Computed values

Calculations on gaseous SiHBrI (name: bromoiodosilyl radical) with PBE0-D3(BJ)//ωB97X-D3(BJ) yield an adiabatic ionization potential of 7.58 eV.